{"formula": "unsupported 6-cation-layer ZrO2 (001) slab cleaved from the antipolar Pbca phase", "case": "indexed with a = 10.1 Å, b = 5.3 Å, c = 5.1 Å, coverage of 5 H2O per 53 Å² on each surface", "xc": "r2SCAN+rVV10", "remark": "not checked against measurements; some molecules are loosely bound and turn easily; sensitive to the arrangement of H", "mean Bader charge of H2O bound to no cations (at the face with the higher vacuum level) [e]": -0.01}
{"formula": "alpha-gallium nitride", "case": "H interstitial defect next to interstitial N, charge +1, C1 symmetry, local vibrational mode: the 7th highest of 7, in a phonon gap", "xc": "DFT (r2SCAN)", "remark": "its lab check passed, but had no case like this", "harmonic vibrational frequency [1/cm]": 400, "harmonic frequency with the defect's H replaced by D [1/cm]": 394, "ν̃_harm (¹⁴N → ¹⁵N at the defect's N) [1/cm]": 393}
{"formula": "interstitial-type H defect near the boundary of non-crystalline HfO2 on non-crystalline Al2O3", "case": "on the a-Al2O3 side, 0.8 Å from interface 2, bonds: 1 O at charge +1, 2 Hf at charge -1", "xc": "TASK", "remark": "one site in one model; not converged with the cell's size; its depth differs with its charge; the same calculation in HSE06 missed its lab check", "defect level (+1/-1) above EV of a-HfO2 [eV]": 2.88}
{"formula": "surface reaction NH* + O* → OH* + N* on the Al-terminated Al3Ta(110) surface", "xc": "harmonic transition-state theory on RPBE//rev-vdW-DF2", "base-10 logarithm of the per-site forward rate constant in s⁻¹ at 200 °C and unit coverages": 2.2, "base-10 logarithm of the per-site forward rate constant in s⁻¹ at 300 °C and unit coverages": 4.0, "base-10 logarithm of the per-site forward rate constant in s⁻¹ at 400 °C and unit coverages": 5.4, "log10(k_rev/s⁻¹) at 300 °C, per site at unit coverages": 11.0}
{"formula": "gaseous Se(SMe)", "case": "name: (methanethiolato)selenium", "xc": "ωB97M-V//ωB97X-D3(BJ)", "remark": "not checked against measurements", "EA_ad [eV]": 1.81}
{"formula": "pair of neutral Ca and In atoms in vacuum", "case": "lowest state found, repulsive part of V(R), classical collision of moving In with stationary Ca, lab-frame projectile energy", "xc": "scalar-relativistic r2SCAN", "remark": "not checked against measurements", "nuclear stopping cross section at 386 eV [eV Å²]": 675, "nuclear stopping cross section at 1159 eV [eV Å²]": 1190, "nuclear stopping cross section at 3865 eV [eV Å²]": 2080, "nuclear stopping cross section at 11595 eV [eV Å²]": 3110}
{"formula": "RhF4 adsorbed on Al/Rh-terminated RhAl(110)", "xc": "RPBE//rev-vdW-DF2", "remark": "the same calculation in rev-vdW-DF2 missed its lab check", "Ead (negative = bound) [eV]": -5.20, "E_form (ref. Rh(s), HF(g), H2(g)) [eV]": -0.53}
{"formula": "Br-passivated Si(111)", "case": "reaction H(g) + Br* → HBr(g) (abstraction by a radical) at a surface Si atom, 1.15 nm² surface cell", "xc": "HSE06-D3(BJ)//r2SCAN+rVV10 with a ωB97M-V cluster correction", "remark": "r2SCAN+rVV10 missed its lab check on barriers", "energetic span of the reaction path, desorption included (largest rise from any state to a later one) [eV]": 0.32}
{"formula": "B-Ta2O5", "sg": "C2/c", "case": "interstitial Ti, with the pure elements as reservoirs", "xc": "rev-vdW-DF2 with HSE06 band edges", "remark": "a lower state may be missing; not checked against measurements", "formation energy with the Fermi level at midgap [eV]": -5.78, "most stable charge state with the Fermi level at midgap [e]": 4}
{"formula": "CHCHCCH2O* → CHCHCCHO* + H* on Ru(10-15)", "xc": "optB88-vdW//rev-vdW-DF2", "remark": "the same calculation in rev-vdW-DF2 missed its lab check", "activation energy from the adsorbed reactant [eV]": 0.61}
{"formula": "MoSi2(10-11) surface reaction SiH2I* → SiHI* + H* (hexagonal crystal structure, Si-terminated slab)", "xc": "optB88-vdW//rev-vdW-DF2", "remark": "the same calculation in rev-vdW-DF2 missed its lab check; the surface itself rearranges; no saddle, as the path falls straight to the products", "barrier along the proposed path, relative to the adsorbed reactant [eV]": 0.03}
{"formula": "Hf0.5Zr0.5O2 in the tetragonal P42/nmc structure with Bi replacing 12.5% of the cations, charge-balanced by vacancies on 3.12% of the O sites", "case": "0 GPa, Hf14Zr14Bi4O62 quasirandom supercell, single configuration", "xc": "r2SCAN+rVV10", "remark": "not checked against measurements; the tetragonal cell is distorted, and is tetragonal only on average", "mean high-frequency relative permittivity": 5.13}